When an O atom (bonded to 2 In and 1 Ga; 3.11 Å from the defect) at an O vacancy holding one H (charge +1; as H on metal; the missing O was bonded to 1 In, 1 Ga and 1 Zn; nearest metals Ga at 1.7 Å, In at 2.3 Å, Zn at 2.4 Å, In at 3.3 Å and Zn at 3.3 Å) in a-In–Ga–Zn–O with cation ratio In:Ga:Zn = 2:1:2 is calculated with LAK on r²SCAN geometries (remark: such values missed their lab check; a learned potential made the glass), the ¹⁷O quadrupole coupling C_Q (eQV_zz/h) is 4.57 MHz. When an O atom (bonded to 2 Ga and 1 Zn at 1.85 to 2.07 Å) in amorphous ternary oxide containing gallium and zinc in a mole ratio of 1 to 1 (quenched structure 3, no defects) is calculated with LAK on r²SCAN geometries (remark: such values missed their lab check; a learned potential made the glass), the ¹⁷O quadrupole coupling C_Q (eQV_zz/h) is 4.40 MHz. When an O atom (bonded to 2 In and 2 Zn; 2.97 Å from the defect) at an O vacancy with one H 2.6 Å away (charge +1; as H on metal; the missing O was bonded to 1 In and 3 Zn; the metals nearest to the vacant site are Zn at 2.4 Å, Zn at 2.6 Å, Zn at 2.7 Å, In at 2.9 Å and Zn at 3.1 Å) in amorphous ternary oxide containing indium and zinc in a mole ratio of 1 to 5 is calculated with HSE06 on r²SCAN geometries (remark: such values missed their lab check; a learned potential made the glass; includes a lasting rearrangement of the glass), the ¹⁷O quadrupole coupling C_Q (eQV_zz/h) is -1.65 MHz. When an O atom (bonded to 1 In and 3 Ga; 3.73 Å from the defect) at interstitial H (charge +1; as a hydroxyl; nearest metals Zn at 2.4 Å, Ga at 2.5 Å, Ga at 2.5 Å, In at 2.7 Å and In at 2.8 Å) in amorphous In-Ga-Zn oxide (In:Ga:Zn = 1:4:1) is calculated with LAK on r²SCAN geometries (remark: such values missed their lab check; a learned potential made the glass), the ¹⁷O quadrupole coupling C_Q (eQV_zz/h) is 2.81 MHz.